W3V2C5 (P-6m2) was studied in PBEsol, where its lowest zone-centre optic mode frequency (negative when imaginary) equals 79.26 cm⁻¹, its ρ_ab (phonon-limited, 300 K) equals 30.83 μΩ-cm, its e-ph resistivity at 300 K (I ∥ c) equals 155.0 μΩ-cm, its electron-phonon coupling strength λ equals 0.551 and its electron mean free path at 300 K equals 3.414 nm.

Co2C (Pnnm, no. 58) (-0.75% (001) biaxial strain) was studied in WC, where its DOS within ~0.2 eV of E_F equals 0.929 states/eV per atom.

Within r²SCAN, GaAlPdRu (Pmmm, no. 47) is found to have a DOS within ~0.2 eV of E_F of 0.273 states/eV per atom, an average Fermi velocity of 5.920 10⁵ m/s, a ħω_p (directional average) of 4.956 eV and a (ρλ)_avg over directions of 16.55 10⁻¹⁶ Ω m².

Within HSE06, fergusonite NbYO4 (C2/c, no. 15) (remark: doubtful: it includes the strain energy of another functional's geometry) is found to have a heat of formation of -3.37 eV per atom.

Al3IrTa2 (P6_3/mmc, no. 194) was studied in mBEEF, where its heat of formation equals -0.62 eV per atom.

Within PBEsol, Au3AgPd6Sb2 (Cm, no. 8) is found to have a θ_D from elastic constants of 205.1 K.

Al2AgCuCo4 (Cmmm, no. 65) was studied in HISS, where its magnetic moment equals 0.91 μB/atom.

NiZr2La (P4/mmm, no. 123) was studied in PBEsol+DMFT, where its largest long-lived d-shell local moment in the paramagnetic state equals 0.129 Bohr magnetons, its maximum short-time (τ = 0) d-shell moment equals 1.051 Bohr magnetons and its m*/m_band equals 1.098.